First-principles data

tetragonal (P42/nmc) HfO2 with Ce on 12.5% of the cation sites, clamped to the polar phase's (001) plane at 0% biaxial strain, in its own lowest orientation, one quasi-random Hf28Ce4O64 cell | r²SCAN+rVV10 (remark: the tetragonal cell is distorted, and is tetragonal only on average) | mean Bader charge on Ce atoms: 2.42 e